DFT results

crystal; space group; theory; result
NaFePb2O6; R3, rhombohedral; hybrid DFT (HSE06); volume 13.3 Å³/atom
Cs2KCu3As2; R-3m, rhombohedral; TM; E_form -0.18 eV per atom